ordered AlAs₀.₈Sb₀.₂ (No. 82), -0.8% [001] uniaxial strain
functional: DFT (PBEsol)
strain energy: 0.328 meV atom⁻¹
applied uniaxial stress (σ > 0 for tension): -0.524 GPa

TiMnCoSn (No. 216), ε_biax = -1.5% in the (001) plane
functional: DFT (r2SCAN)
strain energy: 7.462 meV atom⁻¹
⟨σ∥⟩ (tension positive): -5.914 GPa

cubic BZO (No. 221), [110]–[001] shear strain: +4.5%
functional: SG4
strain energy: 7.863 meV atom⁻¹
stress in shear: 3.830 GPa

Cd₃Zn₄Se₇ (No. 160), ε_biax = +1% in the (0001) plane
functional: MACE-MPA-0+D3(BJ) (machine-learned potential)
strain energy: 1.494 meV atom⁻¹
⟨σ∥⟩ (tension positive): 0.931 GPa

β-Ga2O3 (C2/m), +2% biaxial strain in the (001) plane, other dimensions held
functional: SevenNet-l3i5 (machine-learned potential)
strain energy: 9.807 meV atom⁻¹
⟨σ∥⟩ (tension positive): 6.899 GPa

Zn₂Si₂PAs₃ (No. 5), ε_biax = +1% in the (001) plane
functional: PET-OMat-S (machine-learned potential)
strain energy: 1.879 meV atom⁻¹
⟨σ∥⟩ (tension positive): 1.385 GPa

InPS₃Se (No. 1), -1.5% [001] uniaxial strain
functional: DFT (r2SCAN)
strain energy: 0.736 meV atom⁻¹
applied uniaxial stress (σ > 0 for tension): -0.584 GPa

Ga₃AlBP₅ (No. 160), uniaxial strain ∥ [112̄0]: -2.25%, transverse dimensions constant
functional: DFT (PBEsol)
strain energy: 5.037 meV atom⁻¹
applied uniaxial stress (σ > 0 for tension): -3.965 GPa

wolframite-type nickel molybdate (No. 13), ε_biax = -2% in the (010) plane
functional: MACE-MPA-0 (machine-learned potential)
remark: not the ground state
strain energy: 7.331 meV atom⁻¹
⟨σ∥⟩ (tension positive): -5.362 GPa

Y₂BiO₂ (No. 139), +1.5% [100] uniaxial strain
functional: DFT (PBEsol)
remark: doubtful
strain energy: 0.775 meV atom⁻¹

PtS (platinum monosulfide) (No. 131), biaxially strained by -2.4% in the (110) plane, cell otherwise fixed
functional: SCAN+rVV10
strain energy: 27.70 meV atom⁻¹
⟨σ∥⟩ (tension positive): -10.69 GPa

Pb3Sn3S4Se2 (P3m1), -1% uniaxial strain along [0001]
functional: DFT-LDA
strain energy: 0.426 meV atom⁻¹
applied uniaxial stress (σ > 0 for tension): -0.536 GPa